Simulation summary

We ran r²SCAN on grain-boundary Si in bcc W, S3 (111)[1-10] symmetric tilt boundary (substitutional at a W site 2.0 Å from the GB plane, one solute per 0.70 nm²) (remark: this method missed its lab check) and found that its solute segregation energy, referenced to a substitutional site in bulk W (negative values favour segregation) is -0.54 eV. We ran optB88-vdW//rev-vdW-DF2 on CH3CHCH2 adsorbed on Si-terminated C49-TiSi2(021) (axes a < c < b) (remark: the same calculation in rev-vdW-DF2 missed its lab check on binding energies) and found that its harmonic ΔG_ads at 200 °C, 10 Pa is 0.24 eV, its harmonic ΔG_ads at 300 °C, 10 Pa is 0.51 eV and its harmonic ΔG_ads at 400 °C, 10 Pa is 0.78 eV. When Si on Hf's site next to interstitial N in monoclinic HfO2 (P21/c) (charge +3, C1 symmetry, local vibrational mode: the 2nd highest of 4) is calculated with HSE06 at r²SCAN's lattice (remark: its lab check passed, but had no case like this), the harmonic frequency is 985 cm-1. We ran r²SCAN on a Ga atom (bonded to 4 O; 3.88 Å from the defect) at an O vacancy holding two H (charge +2; as one H on metal and a hydroxyl; the missing O was bonded to 3 In and 1 Zn; nearest metals In at 2.0 Å, In at 2.3 Å, In at 2.4 Å, Zn at 2.4 Å and Zn at 3.0 Å) in InGaZnO4 in the amorphous state (remark: such values missed their lab check; a learned potential made the glass) and found that its gallium-71 quadrupolar coupling C_Q is -9.6 MHz and its ηQ is 0.66. When SiCl4/GaN(0001) with OH and H2O on the top-layer Ga atoms in a 3:1 ratio (coverage 0.95 × 10¹⁴ cm⁻², molecular state) is calculated with RPA@PBEsol//r²SCAN+rVV10 (remark: not checked against measurements; partly dissociated, with a bond stretched by over 18%; the slab has an unscreened polarization field; the surface is metastable, as it has a lower form; at best metastable, as a reacted form is lower in r2SCAN+rVV10; a bond of the surface opens), the electronic adsorption energy ΔE_ads, exothermic negative is -0.27 eV. When the gas-phase dissociative ionization e⁻ + CuCl(thf) → Cu(thf) + Cl⁺ + 2 e⁻ (thf: tetrahydrofuran) is calculated with r²SCAN-D4//ωB97X-D3(BJ) (remark: not checked against measurements), the reaction threshold energy from thermochemistry at 0 K is 17.95 eV. We ran optB88-vdW//r²SCAN+rVV10 on the reaction Ru(tmm)(CO)3 → Ru(tmm)(CO)2* + CO (Ru(tmm)(CO)3 = tricarbonyl(trimethylenemethane)ruthenium) at a full inhibitor layer of butanethiol (bound by BuSH + OH* → C4H9S* + H2O; 3.8 per nm²) on Ru(0001) surface covered by disordered RuO2 with 3.8 OH/nm² (Ru native-oxide model) (supercell area of 1.57 nm²) (remark: not checked against measurements; its electronic state is in doubt; one patch of a glass that a learned potential made; other bonds change too) and found that its reaction energy to the fully separated products, referenced to the separated reactants is 1.70 eV. We ran HSE06 on r²SCAN geometries on an O atom (bonded to 2 In and 2 Zn; 2.96 Å from the defect) at an O vacancy holding two H (charge +2; as one H on metal and a hydroxyl; the missing O was bonded to 1 In, 1 Ga and 2 Zn; nearest metals In at 2.0 Å, Zn at 2.2 Å, Zn at 2.4 Å, Ga at 2.6 Å and Zn at 3.5 Å) in amorphous In-Ga-Zn-O (In:Ga:Zn = 1:1:2) (remark: such values missed their lab check; a learned potential made the glass; includes a lasting rearrangement of the glass) and found that its ¹⁷O quadrupolar coupling constant C_Q is -3.14 MHz. We ran ωB97X-D3(BJ) on gaseous IrH2Cl(CO)3 and found that its permanent dipole moment is 4.13 D. We ran optB88-vdW//PBE0-D3(BJ) on the gas-phase reaction Al(N(CH3)2)F2 → Al(N(CH3)2)F + F (remark: not checked against measurements) and found that its ΔH_298K of reaction is 653.0 kJ/mol. We ran r²SCAN ΔSCF on r²SCAN+rVV10 geometries on an S atom (in a molecule with no bond to the surface; bonded to 3 F) of intact adsorbed SF4 on amorphous Al2O3 with 7.2 OH per nm² (coverage 0.90 per nm²) (remark: not checked against measurements; one small patch, and a learned potential made the glass; the surface is metastable, as it has a lower form; partly dissociated, with a bond stretched by over 18%; at best metastable, as a reacted form is lower) and found that its ΔBE_initial(S 2p3/2) vs. S bonded to 4 F in SF4(g) is 1.09 eV. When CHCC* → CH* + C2* on Al/Ni-terminated NiAl(110) is calculated with optB88-vdW//rev-vdW-DF2 (remark: not checked against measurements), the reaction energy relative to isolated adsorbed species, without coadsorbate interactions is 0.02 eV. We ran r²SCAN+rVV10 on ZrO2:Ni (6.25 cat%) in the monoclinic P21/c phase with compensating V_O on 3.12% of sites (zero external stress, random alloy modelled by one Zr30Ni2O62 SQS) and found that its mean Born dynamical charge of Ni is 2.10 e, its mean Born dynamical charge of Zr is 5.25 e and its mean Born dynamical charge of O is -2.61 e. When the reaction Si-O + HF → Si-F + H-O of one molecule with one Si-O bond in amorphous silicon oxycarbide with 9% C and no H (modelled as Si42C10O64) (at one 1.6 Å bond picked as typical, with the attacked Si bonded to 3 O and 1 C, and the leaving O to 2 Si at an angle of 131° to the bond) is calculated with r²SCAN on r²SCAN+rVV10 geometries (remark: the same calculation in r2SCAN+rVV10 missed its lab check on reaction energies; the glass is a bond-switching model; the attacked bond doesn't fully break), the ΔE_rxn (vs. free molecule + empty glass, negative = favourable) is 0.71 eV. When a Cl atom (bonded to Ga) of intact adsorbed GaCl3 on clean Ir(111) surface (surface coverage 0.98 nm⁻²) is calculated with RPBE ΔSCF on r²SCAN+rVV10 geometries (remark: its lab check passed, but had no case like this; at best metastable, as a reacted form is lower; a charge-transfer final state, so the main line may lie higher), the binding energy of the Cl 2p3/2 photoemission line (zero at the Fermi level, calibrated using one measured line) is 198.05 eV. We ran LC-ωPBE-D3(BJ)/SMD//B3LYP-D4 with no outer waters on the substitution step from [TaO(C2H4NO2)(OH)2(H2O)] + C2H5NO2 to [TaO(C2H4NO2)2(OH)(H2O)] + H2O in water (ligand, in any protonation state: glycinate) (remark: not checked against measurements, and ωB97M-V/SMD's mean absolute error on binding constants is 8.1 log units) and found that its common logarithm of the reaction equilibrium constant at 25 °C is 2.5.